compound	symmetry	system	functional	remark	result
butanal adsorbed on amorphous SiO2 with 4.1 Si-CH3 per nm²	-	coverage 0.69 per nm², intact	rev-vdW-DF2//r2SCAN+rVV10	not checked against measurements; one small patch, and a learned potential made the glass; at best metastable, as a reacted form is lower in r2SCAN+rVV10	adsorption energy, negative when adsorption is favourable -0.53 eV
non-crystalline In–Ga–Zn oxide with [In]:[Ga]:[Zn] = 2:1:1	-	Zn atom (bonded to 4 O; 3.86 Å from the defect) at an O vacancy holding one H (charge +1; as H on metal; the missing O was bonded to 1 Ga and 2 Zn; nearest metals Ga at 1.9 Å, Zn at 2.0 Å, Zn at 2.8 Å, Zn at 3.0 Å and Zn at 3.3 Å)	LAK on r2SCAN geometries	such values missed their lab check; a learned potential made the glass	electric quadrupole interaction constant C_Q(⁶⁷Zn) 25.5 MHz
hydrogen-free a-SiOC containing 9 at.% carbon (Si42C10O64 cell)	-	one triplet O2 molecule, at the diffusion bottleneck of one model cell, within a ring of 12 silicon, 1 carbon and 11 oxygen atoms, centred 2.94 Å from the nearest atom of the undistorted glass, with a closest contact of 2.63 Å between O and O	transition-state theory on r2SCAN+rVV10	not checked against measurements; the glass is a bond-switching model; the search can miss sites where the gas takes an electron or reacts; the barrier is only a lower bound for its path; uncertain by an order of magnitude or more; a real film may be far more permeable	decimal logarithm of the permeability P (mol m⁻¹ s⁻¹ Pa⁻¹) of that simulation cell in the dilute-gas limit at 25 °C -15.2; decimal logarithm of the permeability P (mol m⁻¹ s⁻¹ Pa⁻¹) of that simulation cell in the dilute-gas limit at 200 °C -14.9; decimal logarithm of the permeability P (mol m⁻¹ s⁻¹ Pa⁻¹) of that simulation cell in the dilute-gas limit at 400 °C -14.6; decimal logarithm of the permeability P (mol m⁻¹ s⁻¹ Pa⁻¹) of that simulation cell in the dilute-gas limit at 900 °C -14.2
Zr3Al	Pm-3m	r2SCAN structure	PBEsol + Boltzmann transport with a constant mean free path	the same calculation in r2SCAN missed its lab check; the mean Hall coefficient's sign depends on the scattering that is assumed	ordinary R_H at 295 K (low-field limit, negative if electron-like) 2.26 ×10⁻¹⁰ m³/C
[1-210] symmetric tilt grain boundary with boundary plane (10-11) in hcp Ti	-	-	LAK + Landauer transport	the same calculation in r2SCAN missed its lab check	ASR (area-specific resistance) 1.92 fΩ m²; average reflection probability R 53.6 %; Landauer conductance divided by cross-sectional area 0.2784 ×10¹⁵ S/m²
Ni-for-Al substitution at the CSL interface of NiAl(110) and 3C-SiC(111) (Si-terminated)	-	1 antisite/1.16 nm², 10:14 surface-cell match, twist angle 10.9°, strain in SiC of 1.4% and -0.6%	r²SCAN	this method missed its lab check; an idealized interface, with no sites tried inside the SiC	Rice–Wang ΔW_sep per antisite atom, antisite on the NiAl fracture surface (negative = embrittling) 0.37 eV; areal change in work of separation, antisite atom on the NiAl fracture surface 0.05 J m⁻²
non-crystalline In–Ga–Zn oxide with [In]:[Ga]:[Zn] = 4:1:1	-	O atom (bonded to 3 In; 2.73 Å from the defect) at an O vacancy holding two H (charge 0; as two H on metals; the missing O was bonded to 4 In; nearest metals In at 2.2 Å, In at 2.2 Å, In at 2.2 Å, In at 2.3 Å and In at 3.7 Å)	r²SCAN	not checked against measurements; a learned potential made the glass; includes a lasting rearrangement of the glass; with the core hole its sign may differ	initial-state O 1s core-level shift (CLS) from the mean O binding energy in the defect-free film -0.33 eV; initial-state contribution to the O 1s binding energy shift, referenced to the same atom with no defect present -0.12 eV
AlH3Cl + Rh(CO)2 → RhH(CO)2 + AlH2Cl reaction with all species adsorbed on Al/Rh-terminated RhAl(110)	-	-	r2SCAN+rVV10//rev-vdW-DF2	the same calculation in rev-vdW-DF2 missed its lab check; the saddle has no imaginary mode on a rigid slab	reaction barrier referenced to the separately adsorbed reactants 1.17 eV
gas-phase dissociation Pd(PMe3)⁺ → Pd + PMe3⁺	-	-	ωB97M-V//ωB97X-D3(BJ)	not checked against measurements; unsure, as CCSD(T) disagrees	dissociation energy at 0 K 2.94 eV
gaseous In(OMe)	-	name: methoxoindium	CCSD(T)//ωB97X-D3(BJ)	not checked against measurements; more diffuse functions might bind the anion more	electron affinity E(optimized neutral) − E(optimized anion) 0.14 eV; first VDE of the corresponding monoanion 0.19 eV
a free-standing (100) film of 6 cation layers cut from non-polar orthorhombic (Pbcn) HfO2	-	indexed on a 4.9 × 5.7 × 5.2 Å cell, with 1 HF taken up on each face per 30 Å² cell	r2SCAN+rVV10	not checked against measurements	surface energy γ (mean of both faces, relative to the crystal and free HF at 0 K) 0.84 J m⁻²; energy with respect to the bulk monoclinic (P21/c) phase and isolated HF at 0 K 380.2 meV per cation; bulk energy of the parent phase with respect to monoclinic P21/c bulk 120.4 meV per cation; total-energy change on adsorption per HF added to the pristine slab (negative if stabilizing) -2.793 eV
ZrHfO4	Pc	point defect Ga_Hf, polar orthorhombic phase, Hf and Zr in alternate (001) planes, charge 0, spin 1/2, about C1 symmetry, nucleus: O with 1 Hf at 2.03 Å, 1 Ga at 2.05 Å and 1 Zr at 2.15 Å, 2.55 Å from the atom with the most spin	HSE06	a lower, rearranged state exists	Fermi contact hyperfine coupling a_iso of ¹⁷O -12.9 MHz; A_dip(¹⁷O) (A∥ = A_iso + 2A_dip) -12.7 MHz; ¹⁷O quadrupole coupling constant -2.08 MHz; EFG asymmetry (V_xx − V_yy)/V_zz 0.46; Voronoi spin population of the atom 0.072 electrons; atomic s spin population ρ_s (PAW sphere) 0.002 electrons
aqueous reaction with reactants HF and GeH3(OH) and products H2O and GeH3F	-	in pure water, 1 M undissociated molecules, continuum solvation only	DLPNO-CCSD(T)/CBS//B3LYP-D4 plus ωB97M-V/SMD solvation	checked against only a few measurements; the continuum hydrates HF too weakly	Δ_rG(25 °C) -27.8 kJ/mol
4H-SiC	-	point defect Ge_C, 4H phase, 1×10²⁰ defects/cm³ on C h sites, +2 charge state, spin moment 2 μ_B each, excluding scattering by free carriers	r2SCAN + T-matrix and Boltzmann transport	this method missed its lab check on dopants that give free carriers; the defect's scattering is probably a little low; leaves out scattering by the defect's spin or reorientation; rough, as its electronic state depends on the k-points; the force constants are rough; sensitive to a small gap between the defect's levels	lattice thermal conductivity perpendicular to the c axis at room temperature 138 W m-1 K-1; lattice thermal conductivity along the c axis at room temperature 123 W m-1 K-1
L10 CdPt	-	crystal structure from r2SCAN	r2SCAN + SOC	-	ballistic conductance per unit area across the (001) plane 0.734 ×10¹⁵ S/m²; ballistic conductance per unit area across the (100) plane 0.632 ×10¹⁵ S/m²; ballistic conductance per unit area across the (110) plane 0.572 ×10¹⁵ S/m²; ballistic conductance per unit area across the (101) plane 0.644 ×10¹⁵ S/m²; ballistic conductance per unit area across the (111) plane 0.614 ×10¹⁵ S/m²
electron-impact production of I⁺ from gaseous IrI with neutral Ir and 2 free electrons in the final state	-	-	PBE0-D3(BJ)//ωB97X-D3(BJ)	not checked against measurements; includes a large, rough spin-orbit shift	thermodynamic threshold energy at 0 K 12.96 eV
Rh3YC	Pm-3m	crystal structure from r2SCAN	PBEsol + Boltzmann transport with a constant relaxation time	the same calculation in r2SCAN missed its lab check on Hall coefficients for a constant mean free path; the mean Hall coefficient's sign depends on the scattering that is assumed	ordinary R_H at 295 K (low-field limit, negative if electron-like) 43.4 ×10⁻¹⁰ m³/C
a shorted capacitor of polar (Pca21) Hf0.5Zr0.5O2 (001) between W(110) electrodes	-	8 cation planes thick, ordered alloy, bcc W strained to fit the film, abrupt single-domain model, polarization counted from cubic fluorite, with 1/6 O added for each outermost cation at its top interface, polarized toward the top interface	r2SCAN+rVV10	not checked against measurements	polarisation along the film normal at mid-thickness as a proportion of its bulk value 106 %
Pd	Fm-3m	one chlorine atom captured by a single vacancy, Cl coordinated by 12 Pd	r²SCAN	run without spin, though r2SCAN would give the crystal moments; rough, from a coarse k-mesh	relaxation volume ΔV_rel 4.3 Å^3
the gas-phase reaction Rh(allyl)3 + H2 → Rh(allyl)2H + propene	-	-	r2SCAN-D4//PBE0-D3(BJ)	not checked against measurements	298 K reaction enthalpy 18.5 kJ/mol
non-crystalline In–Ga–Zn oxide with [In]:[Ga]:[Zn] = 5:1:3	-	In atom (with a share of the trapped electrons; neighbours O at 2.17, 2.19 and 2.27 Å; nearest metal Zn at 2.76 Å; 1.35 Å from the defect) at an O vacancy (charge 0; the missing O was bonded to 2 In and 2 Zn; nearest metals In at 1.4 Å, Zn at 1.8 Å, Zn at 2.6 Å, In at 2.6 Å and Zn at 3.1 Å)	LAK on r2SCAN geometries	such values missed their lab check, which had only other elements; a learned potential made the glass	¹¹⁵In quadrupolar coupling constant C_Q 254 MHz; electric-field-gradient (EFG) asymmetry η 0.37
the reaction CH3NH* → CH3* + NH* on Hf/N-terminated HfN(100)	-	-	rev-vdW-DF2	this method missed its lab check; the program warned about an electronic state	E_a from the adsorbed reactant 2.13 eV
GaInZnO4	R3m	point defect Sb_Ga, orientationally averaged, ordered configuration, 1×10²⁰ cm⁻³ defects in the +2 charge state, without scattering by free carriers	PBEsol (partly with r2SCAN force constants) + T-matrix and Boltzmann transport	the same calculation in r2SCAN missed its lab check on dopants that give free carriers; the defect's scattering is probably a little low; the real, disordered material conducts heat much less well; probably a little high, from the phonon mesh	reduction in lattice thermal conductivity at room temperature 12 %; Δ(1/κ) at room temperature 5.7 m K/kW
bare Cu(111) vs. amorphous Si3N4 (4.3 nm⁻² NH2, 4.3 nm⁻² NH)	-	initial uptake of tetrakis(tert-butoxo)hafnium after the inhibitor 3-hexyne (100 Pa; a layer with a one-molecule gap in each cell wherever it stays), precursor gas at 10 Pa	transition-state theory on rev-vdW-DF2//r2SCAN+rVV10 (no better than guessing on published processes)	this method missed its lab check on sticking probabilities; first steps on ideal surfaces, not a film's selectivity; one patch of a glass that a learned potential made; the slab has a lower form; this approach missed its lab check on selectivity; uptake on Cu(111) is rough	orders of magnitude by which uptake on Cu(111) is faster than on Si3N4 at 150 °C -2.0; orders of magnitude by which uptake on Cu(111) is faster than on Si3N4 at 250 °C -13.5
polar orthorhombic (Pca21) ZrO2 with Si on 3.12% of the cation sites	-	stress-free, one quasi-random Zr31SiO64 cell	r2SCAN+rVV10	-	one third of the trace of the static dielectric tensor at fixed strain 26.1; static dielectric constant along the long a axis at fixed strain 21.3; static dielectric constant along b at fixed strain 28.5; clamped static relative permittivity along the polar axis c 28.6
beta-Si3N4	P63/m	point defect Mg_Si, q = -2, defect density 1×10²⁰ cm⁻³, without phonon-carrier scattering, orientational average	HSE06 (partly with r2SCAN force constants) + T-matrix and Boltzmann transport	the same calculation in r2SCAN missed its lab check on dopants that give free carriers; the defect's scattering is probably a little low; this method makes the pure crystal's conductivity far too high	LTC at room temperature with a 20 nm boundary MFP 18.0 W m-1 K-1; LTC at room temperature with a 100 nm boundary MFP 35.7 W m-1 K-1; LTC at room temperature with a 1000 nm boundary MFP 67.3 W m-1 K-1
Cl + Bi system (two neutral atoms in free space)	-	lowest electronic state found, relative to the separated-atom limit	scalar-relativistic MP2	not checked against measurements	energy relative to the separated atoms at R = 0.9 Å 270.3 eV
F + Ca system (two neutral atoms in free space)	-	lowest electronic state found, relative to the separated-atom limit	scalar-relativistic CCSD(T)	not checked against measurements	energy relative to the separated atoms at R = 0.4 Å 844.2 eV; energy relative to the separated atoms at R = 0.45 Å 633.8 eV; energy relative to the separated atoms at R = 0.5 Å 473.0 eV; energy relative to the separated atoms at R = 0.6 Å 259.2 eV; energy relative to the separated atoms at R = 0.7 Å 144.5 eV; energy relative to the separated atoms at R = 0.8 Å 83.81 eV
the reaction C2H6* → 2 CH3* on Si-terminated TiSi(210) (axes b < c < a)	-	-	RPBE//rev-vdW-DF2	not checked against measurements	surface reaction energy ΔE, each adsorbate in its own cell 0.94 eV
gaseous MoOBr3⁻	-	triplet, anion of: tribromooxomolybdenum	ωB97X-D3(BJ)	-	Mo Hirshfeld charge 0.48 e; O Hirshfeld charge -0.39 e; per-atom Br Hirshfeld charge -0.36 e; Hirshfeld N_α − N_β for the Mo atom 1.65; Hirshfeld N_α − N_β for the O atom 0.00; unpaired spin population on each bromine from Hirshfeld analysis 0.12
gaseous Ir(PMe3)⁻	-	singlet, anion of: (trimethylphosphine)iridium	ωB97X-D3(BJ)	a ground state's spin is unsure; more diffuse functions might bind the anion more; the ion is at best metastable	internuclear separation R(Ir–P) 2.056 Å
aqueous cleavage of the Si-O bond of SiF3-OSiH3 (a cluster model of SiO2) by water (helped by NH4⁺)	-	3 additional explicit H₂O, etchant at 1 mol L⁻¹, associative reaction path	PBE0-D3(BJ)/SMD//B3LYP-D4	this method missed its lab check	ΔG(separated reactants → adduct IM3) at 25 °C 36.2 kJ/mol; free energy of the Si–O bond-breaking transition state TS4 relative to the isolated reactants at 25 °C 44.8 kJ/mol; ΔG(separated reactants → product complex) at 25 °C 30.0 kJ/mol